crystal & space group & system & theory & remark & energy relative to the R3m ordering [meV atom⁻¹] \\
\hline
CuAu-ordered Ga$_{2}$PAs & P$\bar{4}$m2 & - & GFN1-xTB (tight binding) & - & -3.199 \\
Cd1 O6 Rb2 S1 Se1 & R$\bar{3}$m & R$\bar{3}$m atomic arrangement with 100% mixed pairs & LDA & doubtful: it includes the strain energy of another functional's geometry & 1.794 \\
C1 Hf1 N1 Nb1 & C2 & - & PBE & doubtful: it includes the strain energy of another functional's geometry & -3.175 \\
B2NP & R3m & Pm order with 50% unlike pairs & HSEsol & doubtful: it includes the strain energy of another functional's geometry & 0.015 \\